Simulation summary

cubic AlGa3N4 (aluminum gallium nitride) (Pm-3m, No. 221) by RPA@r2SCAN => AlN–GaN mixing energy (Fm-3m endmembers as reference) 26.16 meV per atom
tetragonal BaSr2MgO (barium strontium magnesium oxide) (P4/mmm, No. 123) by OFR2 => enthalpy of formation -1.08 eV per atom
Pd2P (Fm-3m) by DFT-r2SCAN => cell volume per atom 15.4 Å³/atom
RbMgAsBr6 (P312) by DFT-r2SCAN => effective mass of electrons 1.67 m₀